Relaxed structures from a DFT study of these cases:
- a regular As-As bond with added H near the interface of Al2O3 on As-terminated GaAs(001)
- a regular As-As bond near the interface of Al2O3 on As-terminated GaAs(001)

They can include metastable forms and reference structures, such as a clean host or a free molecule. Learned potentials proposed many of the starting structures, and made any amorphous part.

A periodic cell (Al56As56Ga48H5O78, charge +1), relaxed in r2SCAN:
243
Lattice="11.3358 0 0 0 11.3358 0 -0.0883 -0.3394 31.3893" pbc="T T T"
As 9.617 3.485 0.054
As 3.62 3.527 0.282
As 1.109 6.544 0.266
As 7.543 7.34 0.313
As 0.865 0.425 0.377
H 0.047 5.491 0.528
As 10.325 10.045 0.566
As 4.846 10.182 0.741
As 6.559 0.613 0.915
Ga 8.577 5.314 1.401
Ga 11.158 2.553 1.631
Ga 2.701 5.299 1.685
Ga 5.375 2.699 1.76
Ga 0.035 8.098 1.811
Ga 5.892 8.213 1.875
Ga 2.746 11.053 1.889
Ga 8.569 10.972 2.075
As 7.061 4.013 2.998
As 4.226 6.778 3.036
As 1.307 3.893 3.149
As 9.834 6.718 3.122
As 4.111 1.2 3.288
As 9.921 1.2 3.288
As 1.428 9.523 3.253
As 7.135 9.577 3.446
Ga 5.636 5.374 4.486
Ga 8.399 2.617 4.566
Ga 11.264 5.339 4.554
Ga 2.862 8.113 4.607
Ga 11.32 11.019 4.627
Ga 2.696 2.591 4.676
Ga 8.538 8.088 4.711
Ga 5.596 11.077 4.655
As 7.032 1.171 6.014
As 4.203 4.01 5.987
As 9.839 3.975 6.015
As 1.381 6.736 5.99
As 7.007 6.736 6.035
As 4.202 9.607 6.025
As 9.914 9.604 6.048
As 1.339 1.121 6.071
Ga 5.597 2.581 7.405
Ga 2.791 5.381 7.449
Ga 8.438 5.358 7.448
Ga 0.004 8.187 7.416
Ga 5.627 8.208 7.44
Ga 2.784 11.038 7.432
Ga 8.454 11.051 7.416
Ga 11.237 2.549 7.452
As 4.194 1.149 8.816
As 7.012 3.959 8.85
As 9.874 6.803 8.813
As 1.379 9.618 8.838
As 9.831 1.131 8.878
As 1.347 3.97 8.859
As 4.192 6.819 8.871
As 7.035 9.643 8.85
Ga 2.775 2.543 10.249
Ga 8.472 8.208 10.236
Ga 11.281 11.02 10.233
Ga 5.601 11.086 10.24
Ga 8.387 2.546 10.285
Ga 5.63 5.4 10.252
Ga 11.267 5.417 10.261
Ga 2.786 8.254 10.283
As 1.361 1.095 11.639
As 4.215 3.979 11.644
As 9.79 4.026 11.648
As 6.968 1.138 11.723
As 7.047 6.819 11.676
As 1.346 6.858 11.69
As 9.87 9.611 11.667
As 4.191 9.698 11.689
Ga 11.206 2.531 12.92
Ga 2.822 5.436 13.007
Ga 5.657 8.297 13.039
Ga 8.416 10.998 13.044
Ga 2.78 11.094 13.147
Ga 5.559 2.591 13.151
Ga 8.407 5.41 13.161
Ga 11.274 8.255 13.155
As 1.36 3.927 14.224
As 9.809 1.144 14.339
As 4.269 6.861 14.431
As 7.056 9.61 14.545
As 4.103 1.244 14.622
As 6.979 3.989 14.619
As 9.85 6.828 14.603
As 1.332 9.718 14.602
Ga -0.04 5.193 15.692
Ga 5.728 -0.117 15.846
Ga 2.809 8.216 15.838
Ga 11.233 -0.049 15.913
Ga 8.427 2.431 15.888
Ga 2.559 2.728 15.964
Ga 5.455 5.375 16.006
Ga 8.527 8.291 16.113
As 1.875 6.174 16.96
As 10.232 3.55 17.163
As 4.329 9.661 17.163
As 9.521 10.209 17.186
H 5.431 8.635 17.343
As 0.779 1.719 17.435
As 3.638 4.457 17.418
As 7.024 1.155 17.501
As 7.169 6.585 17.512
H 5.91 2.237 17.582
H 1.312 6.441 18.338
Al 8.832 5.094 18.607
Al 10.03 9.816 19.436
Al 4.291 10.178 19.536
O 9.821 6.017 19.715
Al 6.446 7.309 19.753
O 10.906 8.291 19.935
O 2.556 10.305 20.037
O 5.352 0.222 20.111
O 8.304 4.187 20.105
O 5.115 8.661 20.113
O 2.271 7.426 20.237
O 8.387 10.052 20.153
O 2.742 1.89 20.266
Al 7.275 0.042 20.419
O 5.512 3.18 20.422
Al 1.204 9.018 20.37
O 0.074 10.611 20.436
Al 1.476 0.518 20.527
O 5.17 6.175 20.465
O 8.281 1.508 20.61
Al 4.467 1.728 20.592
O 0.4 4.554 20.632
O 0.28 1.911 20.726
Al 3.978 7.463 20.74
Al 7.284 2.99 20.814
O 2.881 4.61 20.83
Al 1.587 5.843 20.808
O 7.8 7.645 20.817
Al 9.64 7.351 20.927
Al 1.576 3.204 20.981
Al 9.946 4.68 20.983
Al 4.631 4.624 21.155
Al 9.998 1.591 21.363
Al 7.9 9.139 21.905
O 9.714 3.209 22.118
O 9.767 5.991 22.196
O 9.646 8.826 22.158
O 1.111 9.003 22.151
O 7.23 10.833 22.187
O 1.822 0.544 22.339
O 4.423 1.658 22.359
Al 10.962 10.046 22.424
O 10.156 0.316 22.54
O 1.341 6.309 22.518
O 3.784 7.635 22.469
O 7.035 2.864 22.594
O 1.524 3.391 22.921
O 4.88 4.468 22.871
O 4.184 10.185 22.868
Al 2.091 7.853 23.037
Al 3.467 0.337 23.075
O 6.698 8.439 23.17
Al 4.959 8.752 23.268
Al 5.468 2.583 23.457
Al 8.576 3.011 23.46
Al 1.386 1.748 23.614
Al 1.331 5.011 23.736
Al 7.532 0.161 23.813
Al 9.553 5.886 23.929
O 11.237 10.261 24.216
O 8.657 1.49 24.259
O 6.02 0.893 24.376
O 8.498 4.466 24.389
O 2.788 1.09 24.531
O 8.771 7.35 24.467
Al 10.075 0.345 24.57
O -0.009 1.74 24.629
Al 4.621 5.016 24.612
O 2.785 5.574 24.601
O 8.684 10.351 24.595
O 11.119 5.327 24.669
O 2.084 8.445 24.684
Al 6.753 7.619 24.841
O 4.947 8.212 24.947
O 4.973 3.277 24.969
O 6.296 5.891 25.035
Al 9.138 8.827 25.379
Al 0.803 9.461 25.44
Al 3.508 8.964 25.829
Al 7.51 4.854 25.862
O 4.268 10.56 25.941
Al 5.621 0.337 26.02
Al 2.872 0.509 26.224
O 7.581 8.471 26.282
O 10.746 8.693 26.321
Al -0.01 1.946 26.416
Al 2.757 5.996 26.402
O 1.937 10.302 26.424
O 10.32 0.464 26.518
O 4.172 5.002 26.499
Al 10.837 5.093 26.52
O 8.996 5.598 26.613
Al 4.746 3.348 26.749
O 1.719 1.838 26.835
O 7.01 0.029 26.933
O 4.469 1.479 26.858
O 10.617 3.432 26.964
O 6.568 3.794 26.981
O 1.162 5.573 26.973
O 3.191 7.647 26.983
Al 7.71 8.369 28.012
Al 11.12 8.645 28.144
Al 10.335 0.274 28.295
O 3.773 3.125 28.436
Al 8.842 5.636 28.394
O 7.421 6.702 28.501
Al 1.733 2.333 28.584
O 10.565 5.496 28.639
O 9.405 8.568 28.641
Al 6.953 0.104 28.653
O 11.205 1.741 28.726
O 1.059 7.588 28.692
O 0.203 10.305 28.682
Al 4.455 1.37 28.769
Al 6.83 3.541 28.757
Al 2.974 7.68 28.78
O 8.502 3.996 28.877
Al 1.062 5.71 28.917
O 5.148 -0.27 28.985
O 6.249 1.9 29.002
O 8.805 -0.023 29.128
O 2.671 0.861 29.079
Al 10.541 3.505 29.079
O 2.926 5.866 29.08
O 1.063 3.867 29.156
O 7.102 9.508 29.235
O 4.848 7.764 29.308
O 5.681 4.83 29.418
O 2.951 9.403 29.388
Al 3.92 4.463 29.647
Al 1.758 10.717 29.576
Al 4.769 9.524 29.749
Al 6.112 6.545 29.76
Al 8.79 9.692 29.987
H 6.837 0.445 30.847

A periodic cell (Al56As56Ga48H5O78, charge +1), relaxed in r2SCAN:
243
Lattice="11.3358 0 0 0 11.3358 0 -0.0883 -0.3394 31.3893" pbc="T T T"
As 9.632 3.47 0.052
As 3.635 3.521 0.276
As 1.122 6.528 0.274
As 7.545 7.304 0.316
As 0.877 0.4 0.384
H 0.056 5.472 0.522
As 10.328 10.022 0.558
As 4.86 10.152 0.742
As 6.569 0.588 0.925
Ga 8.579 5.279 1.4
Ga 11.172 2.516 1.62
Ga 2.708 5.272 1.693
Ga 5.383 2.676 1.758
Ga 0.041 8.069 1.814
Ga 5.904 8.177 1.877
Ga 2.762 11.018 1.889
Ga 8.582 10.941 2.08
As 7.078 3.97 3.009
As 4.243 6.738 3.049
As 9.845 6.677 3.125
As 1.323 3.85 3.155
As 4.13 1.163 3.292
As 9.944 1.162 3.295
As 1.448 9.484 3.256
As 7.153 9.535 3.451
Ga 5.655 5.327 4.496
Ga 8.419 2.57 4.575
Ga 11.279 5.293 4.559
Ga 2.879 8.068 4.616
Ga 0.008 10.973 4.633
Ga 2.716 2.545 4.685
Ga 8.557 8.043 4.718
Ga 5.615 11.034 4.662
As 7.061 1.116 6.027
As 9.863 3.923 6.029
As 4.232 3.95 6
As 1.406 6.68 6
As 7.034 6.682 6.045
As 4.229 9.552 6.037
As 1.376 1.058 6.081
As 9.945 9.547 6.057
Ga 5.63 2.52 7.427
Ga 0.031 8.123 7.436
Ga 8.488 10.991 7.429
Ga 11.271 2.484 7.455
Ga 2.819 5.317 7.461
Ga 8.462 5.303 7.47
Ga 5.656 8.147 7.455
Ga 2.817 10.972 7.461
As 4.238 1.078 8.842
As 9.907 6.736 8.838
As 9.878 1.065 8.885
As 1.382 3.892 8.864
As 7.048 3.894 8.874
As 4.227 6.746 8.881
As 1.414 9.541 8.864
As 7.076 9.575 8.861
Ga 2.812 2.469 10.275
Ga 8.45 2.482 10.303
Ga 5.654 5.324 10.287
Ga 11.297 5.319 10.278
Ga 8.508 8.146 10.272
Ga 2.818 8.157 10.313
Ga -0.017 10.949 10.263
Ga 5.661 11.015 10.273
As 1.401 1.023 11.666
As 7.057 1.071 11.735
As 4.233 3.902 11.678
As 9.84 3.943 11.694
As 1.38 6.728 11.701
As 7.092 6.731 11.693
As 4.238 9.61 11.687
As 9.909 9.552 11.702
Ga 11.259 2.444 13
Ga 5.643 2.519 13.146
Ga 2.813 5.306 13.096
Ga -0.029 8.123 13.147
Ga 5.696 8.207 13.062
Ga 8.503 10.969 13.131
Ga 8.45 5.332 13.218
Ga 2.835 10.996 13.163
As 1.377 3.79 14.379
As 4.295 6.768 14.431
As 9.915 1.083 14.48
As 1.408 9.537 14.545
As 7.102 9.532 14.536
As 4.221 1.14 14.569
As 7.011 3.913 14.648
As 9.895 6.748 14.637
Ga 11.267 5.081 15.842
Ga 2.908 8.129 15.925
Ga 0.054 11.031 15.932
Ga 5.749 11.065 15.916
Ga 8.484 2.406 16.009
Ga 2.754 2.537 16.01
Ga 5.478 5.321 16.027
Ga 8.539 8.232 16.126
As 1.926 6.07 17.003
As 4.27 9.666 17.188
As 9.556 10.143 17.163
As 1.438 1.013 17.449
As 10.009 3.705 17.369
As 3.7 4.358 17.446
As 7.045 1.053 17.526
As 7.008 6.74 17.502
H 5.93 2.129 17.632
H 0.345 2.101 17.709
H 1.432 6.343 18.406
Al 8.647 5.26 18.634
Al 10.031 9.843 19.435
Al 4.271 10.227 19.518
O 9.735 6.117 19.704
Al 6.384 7.42 19.769
O 10.907 8.33 19.962
O 5.319 0.287 20.082
O 8.397 10.13 20.131
O 2.568 10.328 20.096
O 8.183 4.334 20.153
O 2.246 7.492 20.244
O 5.094 8.742 20.182
Al 7.262 0.118 20.338
O 2.722 1.991 20.262
Al 1.468 0.581 20.409
O 5.474 3.24 20.42
Al 1.201 9.079 20.387
O 0.06 10.658 20.415
O 5.13 6.245 20.455
O 8.249 1.598 20.569
Al 4.438 1.786 20.577
O 0.247 1.974 20.619
O 0.351 4.633 20.614
Al 7.238 3.065 20.825
O 2.839 4.686 20.814
Al 1.544 5.915 20.799
Al 3.944 7.532 20.757
O 7.761 7.737 20.811
Al 9.888 4.761 20.943
Al 9.607 7.427 20.939
Al 1.532 3.271 20.953
Al 4.59 4.688 21.14
Al 9.978 1.661 21.304
Al 7.874 9.227 21.89
O 9.683 3.273 22.076
O 7.207 10.915 22.142
O 9.744 6.057 22.186
O 9.618 8.908 22.157
O 1.085 9.065 22.166
O 1.772 0.616 22.277
O 4.399 1.687 22.346
Al 10.949 10.129 22.398
O 10.144 0.403 22.507
O 1.308 6.368 22.517
O 3.757 7.678 22.487
O 7.004 2.904 22.599
O 1.477 3.442 22.888
O 4.845 4.52 22.856
O 4.13 10.226 22.922
Al 3.402 0.379 23.025
Al 2.063 7.908 23.04
O 6.681 8.518 23.178
Al 4.936 8.801 23.271
Al 8.561 3.062 23.433
Al 5.441 2.601 23.452
Al 1.342 1.793 23.573
Al 1.305 5.056 23.712
Al 7.513 0.221 23.776
Al 9.534 5.935 23.913
O 8.636 1.547 24.244
O 11.22 10.339 24.199
O 6.006 0.935 24.372
O 8.486 4.512 24.376
Al 10.05 0.409 24.548
O 2.737 1.122 24.498
O 8.75 7.394 24.465
O -0.036 1.807 24.614
Al 4.598 5.056 24.593
O 2.756 5.604 24.591
O 8.662 10.41 24.571
O 11.097 5.365 24.658
O 2.053 8.483 24.692
Al 6.734 7.665 24.833
O 4.927 8.245 24.948
O 4.944 3.317 24.954
O 6.28 5.931 25.027
Al 9.113 8.884 25.357
Al 0.778 9.525 25.42
Al 7.495 4.893 25.847
Al 3.487 8.999 25.82
O 4.246 10.596 25.947
Al 5.608 0.364 26.007
Al 2.854 0.547 26.192
O 7.566 8.517 26.276
O 10.725 8.749 26.302
Al -0.017 1.989 26.396
Al 2.733 6.031 26.383
O 1.91 10.351 26.419
O 10.308 0.514 26.507
O 4.149 5.039 26.491
Al 10.821 5.122 26.494
O 8.988 5.623 26.614
Al 4.727 3.384 26.732
O 4.458 1.514 26.844
O 1.71 1.878 26.821
O 6.991 0.055 26.932
O 10.613 3.467 26.973
O 6.554 3.829 26.967
O 1.139 5.611 26.969
O 3.17 7.678 26.978
Al 7.705 8.396 28.003
Al 11.114 8.677 28.121
Al 10.331 0.313 28.279
O 3.755 3.15 28.43
Al 8.834 5.656 28.395
O 7.417 6.729 28.499
Al 6.943 0.135 28.649
Al 1.731 2.363 28.569
O 9.402 8.595 28.629
O 11.206 1.769 28.73
Al 6.817 3.566 28.74
O 10.552 5.515 28.668
O 1.043 7.618 28.692
O 0.191 10.336 28.674
Al 4.445 1.394 28.752
Al 2.964 7.705 28.771
O 8.488 4.017 28.883
Al 1.049 5.737 28.906
O 5.142 -0.243 28.996
O 6.239 1.926 28.996
O 8.803 0.01 29.118
O 2.661 0.888 29.07
Al 10.543 3.533 29.064
O 2.913 5.894 29.085
O 1.064 3.895 29.151
O 7.104 9.531 29.237
O 4.845 7.784 29.301
O 5.665 4.851 29.405
O 2.948 9.427 29.383
Al 3.906 4.486 29.638
Al 1.753 10.741 29.553
Al 6.105 6.561 29.749
Al 4.765 9.543 29.741
Al 8.8 9.726 29.964
H 6.854 0.418 30.858

A periodic cell (Al56As56Ga48H5O78, charge -1), relaxed in r2SCAN:
243
Lattice="11.3358 0 0 0 11.3358 0 -0.0883 -0.3394 31.3893" pbc="T T T"
As 9.582 3.452 0.183
As 3.636 3.552 0.273
As 1.151 6.569 0.302
As 7.522 7.308 0.335
As 0.865 0.409 0.394
H 0.081 5.512 0.522
As 10.31 10.031 0.556
As 4.844 10.157 0.738
As 6.553 0.596 0.93
Ga 8.546 5.308 1.476
Ga 11.172 2.51 1.705
Ga 2.711 5.283 1.72
Ga 5.366 2.688 1.773
Ga 0.033 8.079 1.844
Ga 5.882 8.183 1.895
Ga 2.748 11.022 1.906
Ga 8.566 10.943 2.091
As 7.054 3.969 3.052
As 4.234 6.743 3.084
As 1.327 3.86 3.191
As 9.838 6.693 3.164
As 9.924 1.145 3.338
As 4.118 1.167 3.307
As 1.434 9.494 3.284
As 7.136 9.54 3.467
Ga 5.636 5.329 4.545
Ga 8.403 2.567 4.621
Ga 11.267 5.295 4.6
Ga 2.709 2.54 4.722
Ga 2.861 8.072 4.652
Ga -0.007 10.967 4.681
Ga 5.601 11.034 4.691
Ga 8.534 8.052 4.755
As 4.217 3.948 6.039
As 1.392 6.68 6.037
As 1.363 1.057 6.117
As 7.043 1.11 6.064
As 9.851 3.921 6.065
As 7.021 6.682 6.082
As 9.926 9.544 6.098
As 4.217 9.552 6.069
Ga 5.612 2.515 7.471
Ga 11.257 2.479 7.503
Ga 2.801 5.314 7.507
Ga 8.447 5.3 7.514
Ga 0.011 8.119 7.481
Ga 5.639 8.143 7.501
Ga 2.804 10.968 7.503
Ga 8.47 10.986 7.479
As 4.223 1.072 8.883
As 9.863 1.055 8.927
As 1.37 3.884 8.908
As 7.031 3.886 8.913
As 4.214 6.737 8.925
As 9.892 6.731 8.88
As 1.401 9.534 8.899
As 7.06 9.565 8.906
Ga 2.797 2.458 10.327
Ga 8.428 2.471 10.348
Ga 5.637 5.309 10.341
Ga 11.281 5.315 10.322
Ga 8.492 8.135 10.327
Ga -0.027 10.939 10.309
Ga 5.641 11.005 10.321
Ga 2.802 8.151 10.359
As 1.389 1.009 11.714
As 4.229 3.874 11.735
As 9.827 3.929 11.725
As 1.374 6.711 11.743
As 7.076 6.716 11.743
As 9.911 9.532 11.746
As 4.218 9.603 11.732
As 7.043 1.051 11.781
Ga 11.243 2.44 13.03
Ga 2.804 5.286 13.144
Ga 5.671 8.191 13.101
Ga 5.625 2.481 13.22
Ga -0.031 8.105 13.203
Ga 2.817 10.986 13.223
Ga 8.501 10.952 13.167
Ga 8.437 5.307 13.263
As 1.345 3.786 14.423
As 9.891 1.093 14.511
As 4.252 6.768 14.475
As 1.395 9.523 14.607
As 7.081 9.536 14.553
As 4.201 1.107 14.661
As 7.009 3.876 14.705
As 9.9 6.709 14.679
Ga 11.231 5.033 15.924
Ga 0.004 11.036 15.935
Ga 5.479 5.325 16.034
Ga 2.93 8.178 15.998
Ga 5.686 10.98 15.985
Ga 8.517 2.429 16.092
Ga 2.704 2.543 16.053
Ga 8.491 8.18 16.105
As 1.916 6.065 17.029
As 9.511 10.103 17.135
H 2.569 -0.108 17.293
As 4.638 9.259 17.299
As 1.463 0.915 17.494
As 7.052 0.999 17.549
As 10.15 3.549 17.493
As 3.697 4.355 17.451
As 7.086 6.621 17.512
H 5.937 2.071 17.715
H 1.413 6.252 18.458
Al 8.734 5.178 18.552
Al 10.043 9.849 19.387
Al 4.288 10.219 19.446
O 9.763 6.109 19.645
Al 6.392 7.448 19.693
O 10.93 8.339 19.924
O 2.576 10.352 20.031
O 5.3 0.301 20.053
O 8.21 4.334 20.133
O 8.421 10.149 20.112
Al 7.264 0.14 20.23
O 2.735 2.028 20.229
O 2.282 7.533 20.214
Al 1.463 0.613 20.297
O 5.142 8.788 20.273
Al 1.226 9.104 20.336
O 5.486 3.258 20.408
O 5.14 6.265 20.418
O 0.058 10.668 20.385
Al 4.446 1.801 20.539
O 8.254 1.611 20.565
O 0.255 1.994 20.622
O 0.368 4.65 20.595
Al 1.559 5.945 20.71
Al 3.975 7.559 20.736
Al 7.25 3.081 20.8
O 2.85 4.712 20.779
O 7.771 7.751 20.75
Al 1.546 3.294 20.904
Al 9.9 4.762 20.889
Al 9.606 7.426 20.861
Al 4.599 4.713 21.101
Al 9.979 1.674 21.276
Al 7.881 9.248 21.815
O 9.702 3.286 22.064
O 9.734 6.069 22.123
O 9.621 8.901 22.111
O 1.107 9.089 22.119
O 7.191 10.924 22.089
O 1.8 0.616 22.211
O 4.414 1.698 22.317
Al 10.951 10.122 22.325
O 1.332 6.393 22.446
O 10.134 0.391 22.465
O 3.775 7.671 22.472
O 7.011 2.946 22.585
O 1.505 3.455 22.847
O 4.837 4.541 22.832
Al 3.414 0.385 22.977
Al 2.077 7.928 22.984
O 4.11 10.217 22.978
O 6.706 8.522 23.152
Al 4.962 8.798 23.225
Al 5.443 2.631 23.419
Al 8.572 3.085 23.409
Al 1.367 1.795 23.483
Al 1.33 5.078 23.623
Al 7.5 0.232 23.713
Al 9.54 5.966 23.836
O 11.189 10.299 24.146
O 8.636 1.554 24.195
O 6.007 0.949 24.345
Al 10.042 0.394 24.45
O 8.521 4.537 24.367
O 2.744 1.137 24.456
O -0.018 1.751 24.505
O 8.767 7.4 24.451
O 8.643 10.424 24.538
Al 4.604 5.076 24.57
O 11.12 5.417 24.556
O 2.745 5.606 24.569
O 2.051 8.473 24.651
Al 6.75 7.679 24.806
O 4.97 3.342 24.936
O 4.943 8.246 24.917
O 6.306 5.944 25.021
Al 9.125 8.906 25.32
Al 0.776 9.52 25.366
Al 7.536 4.92 25.841
Al 3.492 9.001 25.766
O 4.244 10.598 25.943
Al 5.603 0.374 25.974
Al 2.847 0.549 26.147
Al -0.012 1.989 26.258
Al 10.839 5.094 26.335
O 7.587 8.522 26.261
O 10.729 8.771 26.28
Al 2.705 6.038 26.356
O 1.898 10.357 26.363
O 10.317 0.535 26.475
O 4.137 5.058 26.465
O 9.05 5.633 26.637
Al 4.742 3.409 26.713
O 10.641 3.464 26.745
O 4.448 1.528 26.811
O 1.677 1.85 26.809
O 6.975 0.068 26.916
O 3.153 7.691 26.944
O 6.576 3.864 26.96
O 1.089 5.638 26.958
Al 7.731 8.398 27.988
Al 11.122 8.73 28.09
Al 10.316 0.382 28.247
O 3.806 3.179 28.4
Al 8.874 5.629 28.415
Al 1.628 2.349 28.55
O 7.458 6.731 28.508
Al 6.929 0.151 28.629
O 9.42 8.633 28.615
Al 4.428 1.42 28.72
Al 6.816 3.58 28.733
O 1.025 7.639 28.673
Al 2.951 7.721 28.739
O 0.187 10.395 28.653
O 11.136 1.848 28.785
O 8.49 4 28.918
O 10.542 5.469 28.878
Al 1.026 5.747 28.89
O 5.125 -0.223 28.991
O 6.235 1.936 28.977
O 8.794 0.048 29.093
O 2.635 0.925 29.067
O 2.895 5.91 29.051
O 1.083 3.903 29.191
O 7.115 9.545 29.213
O 4.844 7.801 29.28
Al 10.544 3.58 29.35
O 5.666 4.876 29.395
O 2.933 9.443 29.364
Al 3.902 4.504 29.613
Al 1.744 10.766 29.556
Al 6.116 6.58 29.739
Al 4.749 9.559 29.73
Al 8.81 9.768 29.935
H 6.842 0.422 30.862

A periodic cell (Al56As56Ga48H5O78, charge -1), relaxed in r2SCAN:
243
Lattice="11.3358 0 0 0 11.3358 0 -0.0883 -0.3394 31.3893" pbc="T T T"
As 9.627 3.476 0.054
As 3.636 3.54 0.266
As 1.126 6.545 0.271
As 7.528 7.301 0.313
As 0.869 0.402 0.379
H 0.058 5.488 0.499
As 10.318 10.026 0.549
As 4.85 10.154 0.737
As 6.558 0.592 0.92
Ga 8.568 5.281 1.411
Ga 11.159 2.522 1.634
Ga 2.7 5.276 1.699
Ga 5.372 2.682 1.762
Ga 0.032 8.07 1.822
Ga 5.891 8.177 1.882
Ga 2.749 11.019 1.894
Ga 8.571 10.942 2.082
As 7.067 3.97 3.018
As 4.232 6.74 3.06
As 9.835 6.68 3.132
As 1.314 3.852 3.163
As 4.119 1.166 3.293
As 9.933 1.161 3.303
As 1.435 9.486 3.263
As 7.141 9.537 3.454
Ga 5.644 5.328 4.517
Ga 8.407 2.569 4.595
Ga 11.268 5.294 4.576
Ga 2.864 8.07 4.634
Ga 2.706 2.543 4.7
Ga 8.542 8.044 4.733
Ga -0.003 10.973 4.653
Ga 5.604 11.035 4.676
As 7.048 1.115 6.043
As 4.221 3.95 6.016
As 9.851 3.923 6.045
As 1.393 6.68 6.016
As 4.217 9.554 6.05
As 1.368 1.056 6.099
As 7.024 6.681 6.063
As 9.932 9.546 6.073
Ga 5.616 2.519 7.454
Ga 11.259 2.481 7.48
Ga 2.804 5.316 7.486
Ga 8.45 5.301 7.499
Ga 0.016 8.124 7.463
Ga 5.641 8.148 7.478
Ga 2.809 10.969 7.492
Ga 8.475 10.989 7.457
As 4.232 1.075 8.872
As 9.867 1.06 8.907
As 1.372 3.886 8.885
As 7.034 3.889 8.902
As 4.214 6.745 8.901
As 9.897 6.734 8.865
As 1.402 9.537 8.891
As 7.062 9.571 8.882
Ga 2.796 2.462 10.309
Ga 8.438 2.475 10.338
Ga 5.636 5.324 10.318
Ga 11.285 5.312 10.308
Ga 2.805 8.149 10.349
Ga 8.492 8.145 10.302
Ga -0.025 10.95 10.298
Ga 5.659 11.014 10.313
As 1.388 1.022 11.704
As 4.225 3.891 11.706
As 9.834 3.93 11.724
As 1.378 6.702 11.736
As 7.081 6.724 11.723
As 9.898 9.546 11.726
As 4.224 9.611 11.714
As 7.065 1.058 11.783
Ga 11.247 2.445 13.048
Ga 5.684 8.208 13.077
Ga 5.628 2.508 13.18
Ga 2.791 5.262 13.151
Ga 11.287 8.108 13.162
Ga 2.827 11.001 13.204
Ga 8.536 10.976 13.196
Ga 8.433 5.315 13.25
As 4.283 6.758 14.445
As 1.357 3.758 14.465
As 1.353 9.546 14.548
As 9.955 1.079 14.568
As 4.176 1.184 14.615
As 7.087 9.539 14.558
As 7.011 3.879 14.693
As 9.896 6.72 14.661
Ga 2.816 8.107 15.846
Ga 11.205 5.029 15.908
Ga 5.723 11.114 15.86
Ga 5.468 5.307 16.035
Ga 8.536 2.44 16.084
Ga 8.53 8.206 16.115
Ga 0.141 11.07 16.067
Ga 2.648 2.476 16.186
As 1.887 6.071 17.001
As 4.312 9.57 17.138
As 9.557 10.12 17.14
H 5.414 8.529 17.256
As 7.053 1.012 17.535
As 10.121 3.587 17.509
As 3.679 4.388 17.473
As 7.069 6.655 17.522
As 1.761 0.687 17.566
H 5.944 2.088 17.704
H 1.42 6.4 18.404
Al 8.711 5.205 18.578
Al 10.034 9.842 19.4
Al 4.249 10.239 19.451
O 9.736 6.125 19.683
Al 6.412 7.399 19.742
O 5.287 0.292 20.049
O 10.92 8.337 19.954
O 5.111 8.75 20.116
O 8.403 10.139 20.119
O 2.586 10.304 20.098
Al 7.256 0.136 20.241
Al 1.43 0.643 20.194
O 8.182 4.351 20.153
O 2.256 7.511 20.235
O 2.722 2.051 20.253
O 5.471 3.25 20.407
Al 1.212 9.104 20.367
O 0.044 10.672 20.395
O 8.241 1.613 20.549
Al 4.426 1.797 20.541
O 5.141 6.257 20.456
O 0.229 2.016 20.6
O 0.352 4.664 20.617
Al 3.96 7.556 20.719
Al 7.234 3.079 20.802
O 2.835 4.718 20.812
Al 1.544 5.943 20.774
O 7.768 7.748 20.803
Al 1.525 3.295 20.924
Al 9.884 4.772 20.913
Al 9.611 7.436 20.911
Al 4.584 4.699 21.113
Al 9.97 1.684 21.266
Al 7.886 9.262 21.838
O 9.68 3.289 22.065
O 9.625 8.932 22.14
O 1.09 9.09 22.147
O 7.19 10.937 22.098
O 1.744 0.635 22.211
O 9.746 6.07 22.165
O 4.397 1.679 22.317
Al 10.962 10.169 22.339
O 10.128 0.43 22.486
O 1.315 6.397 22.501
O 3.773 7.702 22.456
O 6.996 2.915 22.583
O 4.837 4.522 22.836
O 1.473 3.461 22.87
Al 3.355 0.384 22.955
Al 2.076 7.937 22.999
O 4.098 10.234 22.981
O 6.691 8.545 23.163
Al 4.946 8.819 23.249
Al 5.427 2.601 23.423
Al 8.554 3.074 23.406
Al 1.322 1.799 23.508
Al 7.505 0.238 23.726
Al 1.308 5.073 23.674
Al 9.536 5.945 23.882
O 8.624 1.563 24.227
O 11.214 10.36 24.162
O 6.008 0.943 24.355
O 8.491 4.523 24.362
Al 10.042 0.426 24.493
O 2.714 1.125 24.454
O 8.75 7.397 24.451
O 8.653 10.431 24.545
O -0.043 1.822 24.575
Al 4.596 5.059 24.564
O 11.099 5.376 24.634
O 2.755 5.606 24.574
O 2.053 8.486 24.666
Al 6.739 7.676 24.804
O 4.942 3.323 24.933
O 4.933 8.249 24.928
O 6.282 5.941 25.009
Al 9.114 8.903 25.316
Al 0.777 9.539 25.372
Al 7.499 4.904 25.826
Al 3.488 9.006 25.783
O 4.242 10.601 25.949
Al 5.607 0.369 25.982
Al 2.845 0.554 26.145
Al -0.014 2.003 26.345
O 7.573 8.529 26.254
O 10.726 8.768 26.268
Al 2.728 6.04 26.357
O 1.897 10.364 26.384
O 10.309 0.538 26.489
O 4.144 5.046 26.475
Al 10.823 5.122 26.454
O 8.997 5.626 26.607
Al 4.726 3.393 26.706
O 4.455 1.524 26.82
O 1.704 1.881 26.802
O 6.98 0.062 26.923
O 6.554 3.841 26.947
O 10.626 3.474 26.953
O 1.13 5.626 26.953
O 3.167 7.689 26.952
Al 7.715 8.41 27.979
Al 11.119 8.701 28.082
Al 10.334 0.34 28.257
O 3.756 3.16 28.411
Al 8.838 5.659 28.386
Al 1.72 2.368 28.549
O 7.426 6.745 28.488
Al 6.94 0.141 28.637
O 9.412 8.613 28.604
Al 4.439 1.401 28.726
O 11.207 1.785 28.744
Al 6.811 3.577 28.72
O 10.549 5.515 28.689
O 1.038 7.632 28.667
Al 2.96 7.718 28.744
O 0.191 10.356 28.653
O 8.48 4.024 28.873
Al 1.045 5.75 28.888
O 5.138 -0.234 28.992
O 6.233 1.936 28.978
O 8.807 0.03 29.098
O 2.657 0.9 29.06
Al 10.551 3.547 29.078
O 1.074 3.908 29.138
O 2.909 5.91 29.066
O 7.118 9.545 29.217
O 4.843 7.801 29.281
O 5.66 4.867 29.38
O 2.938 9.437 29.367
Al 1.746 10.756 29.546
Al 3.902 4.497 29.619
Al 6.105 6.576 29.733
Al 4.749 9.555 29.735
Al 8.813 9.746 29.939
H 6.85 0.417 30.853
